Calculated properties

Q: What does r2SCAN give for tetragonal FeRh4Al3 intermetallic (space group P4/mmm, No. 123)?
A: The Fe 3d electron count per atom (filled states) is 6.4, the centre of gravity of the occupied Fe 3d states with respect to the Fermi energy is -4.15 eV, the Rh 4d electron count per atom (filled states) is 8.5, the centre of gravity of the occupied Rh 4d states with respect to the Fermi energy is -3.39 eV, the Al 3p electron count per atom (filled states) is 2.1 and the centre of gravity of the occupied Al 3p states with respect to the Fermi energy is -4.56 eV.

Task: estimate the r2SCAN+rVV10 result for RbKSb2S4 (space group C2).
Answer: volume per atom 30 Å^3/atom

Q: What does r2SCAN give for orthorhombic Hf8Co3Cu intermetallic (space group C222, No. 21)?
A: The nearest-neighbour bond length d(Hf–Co) is 2.64 Å and the nearest-neighbour bond length d(Hf–Cu) is 2.71 Å.

Task: estimate the r2SCAN result for Ca2AgAl4Si3 (space group P-4m2).
Answer: plasma energy ħω_p 4.64 eV, r.m.s. Fermi speed 6.01 ×10⁵ m/s, product of electrical resistivity ρ and carrier mean free path λ 16.1 ×10⁻¹⁶ Ω m², lowest Drude plasma frequency 1.82 eV, maximum Drude plasma frequency 5.53 eV and resistivity × MFP along the best axis 11.8 ×10⁻¹⁶ Ω m²